Simulation summary

Q: What does r2SCAN+rVV10 with independent particles and HSE06's gap, at 589 nm give for γ-CuI (structure from r2SCAN with the rVV10 vdW correction)?
A: The refractive index is 2.42 and the birefringence is 0.000.
Experimentally, it has a refractive index of 2.346 (at 589 nm, 298 K).

Task: estimate the PBE+D3 result for hexagonal perovskite Ba$_{5}$Nb$_{4}$O$_{15}$ (remark: of the electrons alone, at long wavelengths).
Answer: refractive index 2.24 and birefringence 0.140

Task: estimate the r2SCAN+rVV10 result for rock salt RbI (remark: of the electrons alone, at long wavelengths).
Answer: refractive index 1.65 and birefringence 0.000
Experimentally, it has a refractive index of 1.615 (at 2000 nm).

Q: What does PBE+U give for monoclinic K$_{2}$Mo$_{3}$O$_{10}$ (space group #15) (remark: of the electrons alone, at long wavelengths)?
A: The refractive index is 1.75 and the birefringence is 0.0995.

Task: estimate the HSE06+D3 result for alpha-LiZnPO$_{4}$ (remark: of the electrons alone, at long wavelengths).
Answer: refractive index 1.58 and birefringence 0.0110

Q: What does BLYP give for cubic perovskite KZnF$_{3}$ (remark: of the electrons alone, at long wavelengths)?
A: The refractive index is 1.53 and the birefringence is 0.000.
Experiment gives it a refractive index of 1.53 (at 589 nm).

Task: estimate the LDA result for 1T-ZrS$_{2}$ (space group #164) (remark: of the electrons alone, at long wavelengths).
Answer: refractive index 3.36 and birefringence 0.894
In the lab, it shows a refractive index of 3.14 (in the basal plane).

Q: What does GGA-PBE give for orthorhombic PbCuAsS$_{3}$ (space group #31) (remark: of the electrons alone, at long wavelengths)?
A: The refractive index is 3.04 and the birefringence is 0.117.

Q: What does r2SCAN+D3 give for sylvite (KCl) (remark: of the electrons alone, at long wavelengths)?
A: The refractive index is 1.51 and the birefringence is 0.000.
When KCl (Fm-3m) is measured, the refractive index is 1.49 (at 1064 nm).

Q: What does r2SCAN with independent particles and G0W0's gap, at long wavelengths give for wurtzite ZnO (space group #186) (structure relaxed at the r²SCAN level)?
A: The refractive index is 1.91 and the birefringence is 0.00963.
When it is measured, the refractive index is 2 (wurtzite, 300 K) and the size of the birefringence is 0.016 (zincite, at 589 nm, natural crystal, 99.63% ZnO).

Q: What does r²SCAN give for 1:2 ordered perovskite Ba$_{3}$MgNb$_{2}$O$_{9}$ (remark: of the electrons alone, at long wavelengths)?
A: The refractive index is 2.12 and the birefringence is 0.0333.

Task: estimate the r2SCAN+D3 result for cubic BAs (space group #216) (remark: of the electrons alone, at long wavelengths).
Answer: refractive index 3.04 and birefringence 0.000
Experiment gives BAs (F-43m) a refractive index of 3.04 (zincblende, at 908 nm).

Task: estimate the B3LYP result for monoclinic MgGa$_{2}$S$_{4}$ (space group #15) (remark: of the electrons alone, at long wavelengths).
Answer: refractive index 2.22 and birefringence 0.100

Task: estimate the r2SCAN with independent particles and r2SCAN's gap, at long wavelengths result for rock-salt MgS (space group Fm-3m) (on the r2SCAN structure).
Answer: refractive index 2.27 and birefringence 0.000
As measured, it has a refractive index of 2.271 (B1, at 589 nm).

Task: estimate the BLYP result for ceria (CeO$_{2}$) (space group #225) (remark: of the electrons alone, at long wavelengths).
Answer: refractive index 2.82 and birefringence 0.000
When it is measured, the refractive index is 2.42 (at 589 nm).

Q: What does GGA-PBEsol give for ZnCr2O4 (space group Fd-3m) (remark: of the electrons alone, at long wavelengths)?
A: The refractive index is 2.53 and the birefringence is 0.000.